{"formula": "CdAl₃", "sg": "P6̄m2, #187", "xc": "PET-MAD-S 1.6 (machine-learned potential)", "bulk modulus [GPa]": 76}